Calculated properties

- Ta2BSe2 (P-3m1), wavelength: 633, thickness: 10: PBE CIE 1976 a,b chroma 5, solar absorptance of a flat surface 61 %, luminous transmittance T_lum at a film thickness of 10 nm 42 %, photon-energy span of the hyperbolic band 0.56 eV
- trigonal HfBF (P-3m1), wavelength: 633, thickness: 10: PBEsol CIE 1976 a,b chroma 15, solar absorptance of a flat surface 51 %, visible light transmittance of a film 10 nm thick 60 %, photon-energy span of the hyperbolic band 0.79 eV, absolute reflectance anisotropy between polarizations at 633 nm 12 points
- orthorhombic AlCuMg (Pnma), wavelength: 633, thickness: 10: r2SCAN CIE 1976 a,b chroma 2, solar absorptance of a flat surface 25 %, visible light transmittance of a film 10 nm thick 16 %, photon-energy span of the hyperbolic band 0.00 eV, absolute reflectance anisotropy between polarizations at 633 nm 12 points, spectrally averaged (400–700 nm) volume-normalised absorption of a small nanosphere in water 11.0 μm² per μm³
- LaRh3Ga2 (P6/mmm), wavelength: 633, thickness: 10: r2SCAN+rVV10 CIE 1976 a,b chroma 16, solar absorptance of a flat surface 37 %, visible light transmittance of a film 10 nm thick 25 %, photon-energy span of the hyperbolic band 0.00 eV, absolute reflectance anisotropy between polarizations at 633 nm 28 points